DFT results

Q: What does RPBE//r²SCAN+rVV10 give for the reaction Si-H* + Ti(NMe2)4 → Si-Ti(NMe2)3* + HNMe2 (ligand exchange on a hydrogen-ended surface) on Si(100)-(2×1), with one H on each dimer atom (1.18 nm² cell) (remark: not checked against measurements; a lower path may exist)?
A: The activation barrier from the adsorbed state is 0.71 eV, the apparent activation energy (TS relative to the separated reactants) is 1.22 eV, the ΔE‡_rev (adsorbed products) is -0.29 eV and the effective energy barrier including the desorption step (largest climb from any state to any later state) is 1.50 eV.

Task: estimate the r2SCAN result for B interstitial at the (103)[010] symmetric tilt GB in C11b WSi₂ (one solute atom per 1.00 nm²) (remark: not checked against measurements).
Answer: minimum segregation energy over all sites, referenced to an interstitial site in bulk WSi₂ (negative = attractive) -1.84 eV